DFT results

We ran HSE06 on interstitial F in stibnite Sb2S3 (space group Pnma) (remark: the guest may have taken a host atom's site) and found that its closest fluorine–antimony distance, charge state +5 is 1.97 Å and its closest fluorine–antimony distance, charge state +3 is 1.98 Å.